Formula & Symmetry & System & Functional & Result \\
\hline
monoclinic plutonium tantalum sulfide PuTa4S8 & C2/m, monoclinic & - & r2SCAN & average volume per atom 21.3 Å^3/atom \\
monoclinic cerium actinium beryllium nitride CeAcBeN3 & P2_1/m, monoclinic & - & r²SCAN+SOC & r2SCAN E_g w/ SOC 1.10 eV \\
Gd2Cu(SO4)2(TeO3)2 & P-1 & - & HSE06 & theoretical band gap E_g 4.37 eV \\
monoclinic copper zinc gold fluoride CuZnAuF6 & C2/c, monoclinic & - & r2SCAN & mean Cu Bader volume 9.1 Å^3; mean Zn Bader volume 8.7 Å^3; mean Au Bader volume 19.6 Å^3; mean F Bader volume 13.6 Å^3 \\
rhombohedral thallium copper actinium fluoride Tl2Cu3AcF12 & R-3m, rhombohedral & - & r2SCAN & average volume per atom 14.9 Å^3/atom \\
NaSbP2S6 & P21 & - & r2SCAN & average volume per atom 23.7 Å^3/atom \\
Hf3Mo2Pd & Cmmm & - & r2SCAN & Hf–Mo nearest-neighbor distance 2.81 angstrom; Hf–Pd nearest-neighbor distance 2.87 angstrom \\
cubic Pd-Sn compound PdSn2 & Fm-3m, cubic & - & r2SCAN & Pd–Sn nearest-neighbor distance 2.81 angstrom \\
monoclinic Pt(NH3)2(OH)2Cl2 & P2_1/m, monoclinic & - & r²SCAN+rVV10 & average volume per atom 10.3 Å^3/atom \\
Ag6IrCl12 & R-3 & 193Ir Mössbauer spectrum & r²SCAN+rVV10 & Ir isomer shift relative to Ir metal -1.37 mm/s \\
tetragonal La-Y-Cu compound LaY3Cu4 & P4/mmm, tetragonal & - & r2SCAN & average QTAIM charge of La 1.16 e; average QTAIM charge of Y 1.50 e; average QTAIM charge of Cu -1.42 e \\
monoclinic calcium scandium vanadium oxide Ca2ScVO6 & P2_1/c, monoclinic & - & r2SCAN & theoretical E_g (direct) 2.07 eV \\
VMn & Pm-3m & - & r2SCAN & number of electrons in occupied 3d states per V atom 3.9; occupied V 3d band centre relative to E_F -1.99 eV; number of electrons in occupied 3d states per Mn atom 5.8; occupied Mn 3d band centre relative to E_F -2.50 eV \\
tetragonal Y-Ag-Au compound Y2AgAu & P4/mmm, tetragonal & - & r2SCAN & free-carrier plasma energy without interband screening 5.08 eV; minimum unscreened ħω_p over polarizations 4.89 eV; lowest plasmon energy 11.66 eV; −ε′/ε″ (633 nm) 0.74; solar absorptance α_s (opaque) 38 %; visible light transmittance of a 10 nm film 56 % \\
monoclinic C17H17ClIN3O & Cc, monoclinic & - & r²SCAN+rVV10 & hole effective mass m_h* at 2° from the (001) normal 23 m₀; hole eff. mass (2° from a) 46 m₀ \\
triclinic Mg-In-Sn compound Mg2In6Sn & P-1, triclinic & - & r2SCAN & elastic stiffness C24 0.9 GPa; elastic stiffness C25 0.3 GPa; elastic stiffness C26 -7.9 GPa; elastic stiffness C34 -0.5 GPa; elastic stiffness C35 2.2 GPa; elastic stiffness C36 4.8 GPa \\